DFT results

crystal  case  method  ¹¹B quadrupolar coupling constant CQ [MHz]  spin density integrated over the atom's Voronoi cell [electrons]  PAW-sphere p spin population of the atom [electrons]
zinc blende boron nitride  substitutional nickel impurity at the boron site, charge 0, spin 3/2, about Td symmetry, nucleus: B with 4 N at 1.55 to 1.56 Å, 5.12 Å from the atom with the most spin, mean of 12 alike  HSE06  0.09  0.001  0.001